Computed values

compound & case & functional & result \\
\hline
transition state 2 of the aqueous-phase SiF$_3$-NHSi(CH$_3$)$_3$ + HF reaction (Si–N scission, cluster model of SiCN) & 3 further explicit waters, etchant at 1 mol/L, associative path; at this point: H transfer & B3LYP-D4/C-PCM & Si-N distance (bond to the leaving group) 1.769 Å; magnitude of the imaginary frequency 645 cm-1 \\
transition state of the gas-phase ligand exchange Al(N(CH3)2)3 + Si2H6 → AlH(N(CH3)2)2 + CH3N(CH3)SiH2SiH3 & reaction path with spin multiplicity 1 & ωB97X-D3(BJ) & Si-N distance (forming bond) 2.25 Å; Si-N Mayer bond order (forming bond) 0.35 \\
the second transition state in the aqueous cleavage of the Si-N bond of Si(CH3)(OH)2-NHSiH3 (a cluster model of SiCN) by H3PO4 with H3O⁺ & 3 further explicit waters, etchant at 1 mol/L, its parts already together, associative path; at this point: Si-N breaks & B3LYP-D4/C-PCM & Si-N distance (bond to the leaving group) 2.676 Å; magnitude of the imaginary frequency 73 cm-1 \\
second intermediate formed during Si–N scission of Si(NH$_2$)$_2$(OH)-NHSiH$_3$ (Si3N4 cluster model) by aqueous H$_3$PO$_4$ & no further explicit waters, etchant at 1 mol/L, associative path; at this point: adduct & B3LYP-D4/C-PCM & Si-N distance (bond to the leaving group) 1.731 Å \\
third intermediate in the aqueous cleavage of the Si-N bond of Si(NH2)F2-NHSiH3 (a cluster model of silicon nitride) by two HF & 3 further explicit waters, etchant at 1 mol/L, its parts already together, associative path; at this point: adduct & B3LYP-D4/C-PCM & Si-N distance (bond to the leaving group) 1.917 Å \\
the first intermediate in the aqueous cleavage of the Si-N bond of SiF3-NHBH2 (a cluster model of SiBN) by H3PO4 & 3 further explicit waters, etchant at 1 mol/L, associative path; at this point: adduct & B3LYP-D4/C-PCM & Si-N distance (bond to the leaving group) 1.738 Å; Si-O distance (new bond) 1.828 Å; angle between the new bond and the bond to the leaving group 88 degrees \\
initial intermediate in the rupture of the Si-N bond of Si(NH$_2$)(OH)$_2$-N(SiH$_3$)$_2$, a molecular model of silicon nitride, by the H$_2$F$_3$⁻ anion in water & 3 further explicit waters, etchant at 1 mol/L, associative path; at this point: adduct & B3LYP-D4/C-PCM & Si-N distance (bond to the leaving group) 1.751 Å; Si-F distance (new bond) 1.733 Å; angle between the new bond and the bond to the leaving group 92 degrees \\
the second intermediate in the aqueous cleavage of the Si-N bond of SiF3-NHSiF3 (a cluster model of silicon nitride) by HF with H3O⁺ & 3 further explicit waters, etchant at 1 mol/L, its parts already together, associative path; at this point: adduct & B3LYP-D4/C-PCM & Si-N distance (bond to the leaving group) 1.985 Å \\
second transition state of water-phase Si-N scission in the silicon nitride model Si(NHSiH$_3$)F$_2$-NHSiH$_3$ by a HF$_2$⁻/NH$_4$⁺ etchant & 3 further explicit waters, etchant at 1 mol/L, its parts already together, associative path; at this point: 2 H transfers & B3LYP-D4/C-PCM & Si-N distance (bond to the leaving group) 1.716 Å; magnitude of the imaginary frequency 1086 cm-1 \\
the fourth transition state in the aqueous cleavage of the Si-N bond of Si(NH2)3-N(SiH3)2 (a cluster model of silicon nitride) by HF with H3PO4 & 3 further explicit waters, etchant at 1 mol/L, its parts already together, associative path; at this point: Si-F breaks & B3LYP-D4/C-PCM & Si-N distance (bond to the leaving group) 1.730 Å; magnitude of the imaginary frequency 87 cm-1 \\
fourth intermediate in the aqueous cleavage of the Si-N bond of Si(NH2)3-NH2 (a cluster model of silicon nitride) by acid hydrolysis with H3O⁺ & 4 further explicit waters, etchant at 1 mol/L, associative path; at this point: adduct & B3LYP-D4/C-PCM & Si-N distance (bond to the leaving group) 1.968 Å; Si-O distance (new bond) 1.673 Å; angle between the new bond and the bond to the leaving group 92 degrees \\
fifth transition state in the aqueous cleavage of the Si-N bond of Si(SiH3)2(NH2)-NHSiH3 (a cluster model of silicon-rich nitride) by HF2⁻ & 3 further explicit waters, etchant at 1 mol/L, associative path; at this point: Si-N breaks & B3LYP-D4/C-PCM & Si-N distance (bond to the leaving group) 2.421 Å; magnitude of the imaginary frequency 84 cm-1 \\
first intermediate in the aqueous cleavage of the Si-N bond of Si(CH3)2(NH2)-NHSiH3 (a cluster model of SiCN) by HF with HCl & 3 further explicit waters, etchant at 1 mol/L, its parts already together, associative path; at this point: adduct & B3LYP-D4/C-PCM & Si-N distance (bond to the leaving group) 1.788 Å; Si-F distance (new bond) 1.786 Å; angle between the new bond and the bond to the leaving group 87 degrees \\
third transition state in the aqueous cleavage of the Si-N bond of Si(NHSiH3)(OH)2-NHSiH3 (a cluster model of silicon nitride) by HO2⁻ (keeping its O-O bond) & 3 further explicit waters, etchant at 1 mol/L, associative path; at this point: Si-N breaks & B3LYP-D4/C-PCM & Si-N distance (bond to the leaving group) 2.450 Å; magnitude of the imaginary frequency 140 cm-1 \\
gas-phase protolysis Si(CH3)3(N(CH3)2) + CH3C(O)OH → Si(CH3)3(OC(CH3)(O)) + HN(CH3)2 & - & ωB97X-D3(BJ) & Si-N distance (reacting bond in the first reactant) 1.74 Å; Si-N Mayer bond order (reacting bond in the first reactant) 1.07; Hirshfeld charge on the Si in the first reactant 0.41 e; H-O distance (reacting bond in the second reactant) 0.97 Å; H-O Mayer bond order (reacting bond in the second reactant) 0.95 \\
first transition state in the aqueous cleavage of the Si-N bond of Si(OH)3-N(SiH3)2 (a cluster model of silicon nitride) by water (helped by acetic acid) & 3 further explicit waters, etchant at 1 mol/L, associative path; at this point: Si-O forms & B3LYP-D4/C-PCM & Si-N distance (bond to the leaving group) 1.885 Å; magnitude of the imaginary frequency 122 cm-1; Si-O distance (forming bond) 2.344 Å; angle between the forming bond and the bond to the leaving group 175 degrees \\